Calculated properties

ZrNi2Cu (space group I4/mmm), (100) surface, 7.6 Å film / GGA-PBEsol / E_vac − E_F 4.11 eV
Hf₃Mn₂Ir intermetallic (space group P4/mmm) / MACE-MPA-0 (machine-learned potential) / elastic modulus C44 75.07 GPa / Poisson's ratio (Voigt–Reuss–Hill average) 0.282
Mg2Cd5HgS8 (space group Fmm2) / HSE / calculated bandgap 2.29 eV
BaMgAu₂Zn₂ intermetallic (space group P3̄m1), (101̄0) facet, 11.7 Å film / GGA-PBEsol / specific surface energy 1.07 J m-2
Ba₂IrO₄ (barium iridium oxide) (space group I4/mmm), S at the O position (S_O) (next to 1 Ir), 1 in 20 / TM (remark: doubtful: it includes the strain energy of another functional's geometry) / energy of substitution 2.01 eV
KICl₂(0 0 1) slab (space group C2/c), 17.3 Å film / r²SCAN+D3(BJ)-ATM+SOC / specific surface energy 0.13 J m-2
SrBi₂O₆ (strontium bismuth oxide) (space group P3̄1m), (112̄0) facet, 11.2 Å film / r²SCAN / mean nearest-neighbour (NN) spacing 2.119 Å / z_max − z_min of the slab's atomic positions 10.39 Å / shortest interatomic contact 1.964 Å
Al₅PAsSb₃(0 1 0) slab (space group Imm2), 8.4 Å film / HSE12 / calculated lowest direct band-gap energy E_dir 1.690 eV